DFT results

Mg2Pb2SnS5 (space group R3m), at 4 GPa
functional: DFT-r2SCAN
ΔV/V0: -5.327 %

C₆N₆O₃ (space group P6₃/m), under an applied pressure of 2 GPa
functional: r2SCAN+D3(BJ)
ΔV/V0: -10.36 %